First-principles data

A film with its surfaces parallel to the (110) planes of RhZn (about 10 Å thick, with Au for the outermost Rh) was studied in LDA, where its work function Φ equals 5.22 eV.

The (001) surface of RhBiSe (P213) (6.3 Å film) was studied in PBEsol, where its work function Φ equals 4.34 eV.

Within LDA, the Ge2La3Ni2(100) surface (Immm, #71) (10.6 Å film) is found to have a work function Φ of 3.30 eV.

Within HISS, a film with its surfaces parallel to the (100) planes of C5Ta2Zr3 (about 14 Å thick ({211} on the underlying cubic axes), with Mo for the outermost Ta) is found to have a work function Φ of 4.78 eV.

Within r²SCAN, a film with its surfaces parallel to the (11-20) planes of Co3PtRh (about 8 Å thick) is found to have a work function Φ of 4.68 eV.

the Au3Pd4Sn2(100) surface (C2/m, #12) (8.4 Å film) was studied in HSE06, where its work function Φ equals 4.53 eV.

the Ag8Au(110) surface (I4/mmm, #139) (6.1 Å film) was studied in HSE06 (remark: doubtful), where its work function Φ equals 4.10 eV.

Within LDA, the Fe2Ir5Ni2(100) surface (C2/m, #12) (10.5 Å film) (remark: not the ground state) is found to have a work function Φ of 4.82 eV.

the Cu4Pd5V(110) surface (P4/mmm, #123) (8.5 Å film) was studied in EV93, where its work function Φ equals 4.18 eV.

Within GAM, the As2Sr3(100) surface (Immm, #71) (13.7 Å film) is found to have a work function Φ of 3.04 eV.

Within optPBE-vdW, the (100) surface of Y2IrNi (P21/m) (10.4 Å film) is found to have a work function Φ of 3.02 eV.

Within r²SCAN, the Co5Pt6W(010) surface (Cmmm, #65) (11.3 Å film) is found to have a work function Φ of 4.81 eV.